First-principles data

gaseous SiH(OMe)3, name: trimethoxysilane / G0W0@ωB97X-D3(BJ)//ωB97X-D3(BJ) (remark: not checked against measurements) / binding energy of occupied level 12 counted down from the HOMO, degenerate levels counted once: 22.5 eV / binding energy of occupied level 13 counted down from the HOMO, degenerate levels counted once: 23.0 eV / binding energy of occupied level 14 counted down from the HOMO, degenerate levels counted once: 31.1 eV / binding energy of occupied level 15 counted down from the HOMO, degenerate levels counted once: 31.9 eV
W at the fcc Cu Σ17(410)[001] symmetric tilt grain boundary, substituting for Cu 2.7 Å from the boundary plane, one solute atom per 0.79 nm² / r²SCAN (remark: this method missed its lab check) / segregation energy from substitutional solution in bulk copper (negative when the solute is bound): -0.25 eV
hexagonal molybdenum monocarbide (P-6m2, No. 187), tin at the molybdenum position, rich limits set by the pure elements or spontaneous vacancies, ignoring other compounds / RPBE on r²SCAN geometries (remark: not checked against measurements) / solution energy of Sn under Mo-rich conditions, relative to bulk Sn: 5.28 eV / solution energy of Sn under C-rich conditions, relative to bulk Sn: 4.91 eV
single iridium atom substituted into the molybdenum lattice 1.4 Å beneath the (100) face / RPBE on rescaled rev-vdW-DF2 geometries (remark: the same calculation in rev-vdW-DF2 missed its lab check on pure metals) / substitution energy E_sub (Ir on the Mo site, elemental solid reference states): 0.18 eV / impurity segregation energy, E(this site) − E(same site type 4.6 Å deep): 0.10 eV
diffusion of the interstitial O along the Σ7 (321)[-111] symmetric tilt grain boundary in CsCl-type NiAl / r²SCAN (remark: not checked against measurements; some host atoms leave their sites in the lowest form) / segregation energy relative to the same defect in bulk NiAl (negative = favourable): -1.55 eV
β-Si₃N₄(0001) surface terminated with 6.0 OH and 6.0 NH per nm², band of the bend of NH bonded to two Si (mixed with the torsion of OH bonded to Si; the lower in wavenumber of 2 such; one mode per cell) at the reacting site before the step O-H* + Hf(NMe2)4 → O-Hf(NMe2)3* + HNMe2, 1.5 nm² cell / r²SCAN+rVV10 (remark: such values missed their lab check in r2SCAN+rVV10) / harmonic frequency ω: 814 cm^-1 / harmonic frequency with H replaced by D: 597 cm^-1
amorphous In-Zn oxide (In:Zn = 1:5), Zn atom (bonded to 4 O; 3.69 Å from the defect) at an O vacancy holding one H (charge +1; as H on metal; the missing O was bonded to 1 In and 3 Zn; nearest metals Zn at 2.0 Å, Zn at 2.2 Å, In at 2.6 Å, Zn at 2.7 Å and Zn at 3.2 Å) / r²SCAN (remark: such values missed their lab check; a learned potential made the glass) / ⁶⁷Zn quadrupole coupling constant (C_Q): 19.5 MHz / ηQ: 0.39
Si(100)-(2×1), with one F on each dimer atom, one impact of a neutral 50 eV Ar atom, incident at 75° from the normal, on a line that passes 0.63 Å from F 1.5 Å above the top and 1.83 Å from F 1.5 Å above the top, slab at 0 K, at the moment of the greatest force on the projectile / r²SCAN+rVV10 on r²SCAN geometries (remark: not checked against measurements; one trajectory, not a mean) / E_pot relative to the resting slab plus the isolated projectile: 13.52 eV
In(CH₃)₃ + HN(CH₃)₂ → In(N(CH₃)₂)(CH₃)₂ + CH₄ (protonolysis, gas phase) / r²SCAN-D4//ωB97X-D3(BJ) (remark: the same calculation in ωB97M-V missed its lab check on activation energies) / Δ‡H at 298 K (singlet PES, referenced to separated reactants): 38.7 kJ/mol
cubic metallic silver (Fm-3m, No. 225), vacancy-mediated migration of nickel, on Ag's site, paired with a vacancy of Ag / RPBE on r²SCAN geometries (remark: the same calculation in r2SCAN missed its lab check on differences between solutes) / activation energy for diffusion including vacancy formation, thermal equilibrium vacancies: 1.55 eV / Q at fixed vacancy concentration: 0.91 eV
amorphous Ga2O3, Ga atom (neighbours O at 1.83, 1.83 and 1.94 Å; H at 1.58 Å; nearest metal Ga at 3.05 Å; 1.58 Å from the defect) at an O vacancy holding one H (charge +1; as H on metal; the missing O was bonded to 3 Ga; nearest metals Ga at 1.9 Å, Ga at 2.2 Å, Ga at 2.6 Å, Ga at 2.7 Å and Ga at 2.9 Å) / r²SCAN (remark: not checked against measurements; a learned potential made the glass; without the cell's charged background, about 0.2 eV higher per unit of positive charge; with the core hole its sign may differ) / ΔEB(Ga 1s, initial state) with respect to the pristine-film Ga average: -0.05 eV / initial-state chemical shift of the Ga 1s XPS binding energy from the same atom's defect-free value: -0.11 eV
monoclinic zirconium(IV) oxide (P2₁/c, No. 14), chromium at the zirconium position, charge 0, spin 1, about C1 symmetry, nucleus: Zr with 7 O at 2.04 to 2.28 Å, 3.1 Å from the atom with the most spin / r²SCAN on HSE06 geometries (remark: not checked against measurements) / CQ(⁹¹Zr): -25.7 MHz
gallium mononitride, defect pair of phosphorus at the nitrogen position and calcium at the gallium position, net spin 0 μB at charge +3 and 1 μB at charge +2, in a metastable form at charge +3 / HISS (remark: it has rearranged away from the named sites; one charge is never the lowest (negative U); the same atoms are lower as another defect; such values missed their lab check) / vertical emission energy for radiative capture of an electron by the defect in charge state +3: 3.00 eV / vertical photoionization energy for hole emission from charge state +3: 1.06 eV
amorphous InZnO_x (In/Zn = 1/1), O atom (of those within 4 Å) whose 1s level changes most at interstitial H (charge -1) / LAK ΔSCF on r²SCAN geometries (remark: not checked against measurements; a learned potential made the glass; some sites may ionize in a larger cell; some sites aren't minima in HSE06; some sites include a lasting rearrangement of the glass; most sites probably have a lower form) / 1-standard-deviation spread of the O 1s XPS chemical shift over 29 sites: 0.34 eV
bare MgO(100), C atom (bonded to 2 H, O and C; one of 4 alike) of intact adsorbed Si(OEt)4, coverage 0.71 per nm² / r²SCAN ΔSCF on r²SCAN+rVV10 geometries (remark: not checked against measurements) / shift in C 1s binding energy relative to C bonded to 2 H, O and C in gas-phase Si(OEt)4 (TEOS): -1.02 eV / initial-state part of the C 1s shift (relative to C bonded to 2 H, O and C in gaseous Si(OEt)4): -0.03 eV / final-state (screening) part of the C 1s shift (relative to C bonded to 2 H, O and C in gaseous Si(OEt)4): -0.99 eV
shorted capacitor of wurtzite Al0.67Sc0.33N (0001) on Pt(111) and under Hf-ended HfN(111), 8 cation planes thick, ordered alloy with zigzag chains of the rarer cation, fcc Pt and rock-salt HfN strained to fit the film, abrupt single-domain model, polarized away from the top interface, at the interface that the polarization points away from / r²SCAN+rVV10 (remark: not checked against measurements) / d(outermost film cations–first electrode plane): 2.63 Å / buckling Δz of the first electrode plane: 0.06 Å / total Bader charge in the interface-side half of the electrode slab: 4.78 e/nm² / average net Bader charge of the outermost N in the film: -2.12 e / maximum N–cation rumpling at the film's termination (positive for N outward): 0.59 Å